Computed values

crystal, space group, system, functional, remark, mean outward relaxation of the nearest neighbours around the defect [Å], largest displacement of a host atom [Å]
monoclinic In2Al5P2As5, Cm, "point defect V_Al^× (site 1 of 5), 42-atom cell", DFT-r2SCAN, -, -0.146, 0.351
tetragonal Au2Cu2Sn, I4mm, "point defect Cu_Au^× (10-fold site), 25-atom cell", DFT-r2SCAN, -, -0.086, 0.127
rhombohedral Mn3PtS8, R-3m, "point defect Pt_S^× (next to 3 Mn), 24-atom cell", rVV10, -, -0.015, 0.067
hexagonal RbVBr3, P6_3/mmc, "point defect v_V^×, 30-atom cell", DFT-r2SCAN, -, 0.284, 0.401
Sc4RhZnGa2, R-3m, "neutral Ga-on-Rh antisite, 32-atom cell", DFT-r2SCAN, -, 0.042, 0.056
tetragonal Ga4PAs2Sb, P-4m2, "point defect V_Ga^× (next to 2 As and 2 Sb), 32-atom cell", DFT-r2SCAN, -, -0.327, 0.423
rhombohedral SnGe2Si3N8, R3m, "point defect Ge_Si^×, 28-atom cell", DFT-r2SCAN, -, 0.061, 0.071
orthorhombic InGa2AlAs4, Pmm2, "point defect V_Ga^× (site 1 of 2), 32-atom cell", DFT-r2SCAN, -, -0.165, 0.277
tetragonal ordered In0.625Ga0.375Te, I4/mmm, "point defect Te_Ga^× (site 1 of 2), 32-atom cell", DFT-r2SCAN, -, 0.154, 0.220
Cs2TeOF4, Cmcm, "neutral Cs vacancy (12-fold site), 32-atom cell", DFT-r2SCAN, -, 0.202, 0.619
tetragonal Pt2CuAl2, P4/mbm, "point defect V_Cu^×, 30-atom cell", DFT-r2SCAN, -, 0.006, 0.090
tetragonal ZrRhAl2, P4/mmm, "point defect V_Al^×, 32-atom cell", DFT-r2SCAN, -, 0.006, 0.068
trigonal GaAl5As5Sb, P3m1, "point defect Al_Ga^×, 48-atom cell", DFT-r2SCAN, -, -0.001, 0.007
trigonal Mg3Y3PdGa2, P31m, "point defect Pd_Ga^×, 27-atom cell", DFT-r2SCAN, -, -0.009, 0.047
Ca3Cu4Si2, C2/m, "neutral Si-on-Cu antisite (next to 2 Cu and 1 Si), 27-atom cell", DFT-r2SCAN, -, -0.061, 0.096
cubic GdCu4In, F-43m, "point defect V_In^×, 24-atom cell", DFT-PBEsol, -, -0.025, 0.300
Zn4Se3Te, Pmm2, "neutral Te vacancy, 32-atom cell", r2SCAN+D3(BJ), -, -0.175, 0.408
hexagonal Be2Hf, P6/mmm, "point defect V_Hf^×, 36-atom cell", DFT-r2SCAN, -, 0.024, 0.115
cubic MgGa12, Im-3, "point defect V_Mg^×, 52-atom cell", DFT-PBEsol, doubtful: the cell's symmetry or starting geometry may have kept it from a lower structure, -0.157, 0.160
hexagonal Ta2NbWS8, P-6m2, "point defect Nb_Ta^×, 36-atom cell", r2SCAN+D3(BJ), -, 0.008, 0.009
Zn7S6Te, R3m, "neutral Te-on-Zn antisite (site 2 of 7), 42-atom cell", DFT-r2SCAN, -, 0.349, 0.388
trigonal chromium(III) iodide, P-31m, "point defect V_I^×, 24-atom cell", r2SCAN+D3(BJ), -, 0.202, 0.204
cubic Mg4HfSnO8, F-43m, "point defect V_Mg^×, 28-atom cell", DFT-HSE06, -, 0.238, 0.357
CdZn3S3Te, Cm, "neutral Zn vacancy (site 1 of 3), 32-atom cell", DFT-r2SCAN, -, 0.052, 0.221